crystal; space group; system; functional; remark; ΔE_f [eV]
Ga8P3As4Sb; Pm, monoclinic; neutral gallium vacancy defect (VGa) (site 3 of 8), 32-atom cell, μ_i = μ_i(pure element); r2SCAN+SOC; doubtful; 3.0
V5GaB2; I4/mcm; neutral V vacancy (14-fold site), 32-atom cell, from the pure elements; HSE; doubtful: it includes the strain energy of another functional's geometry; 3.4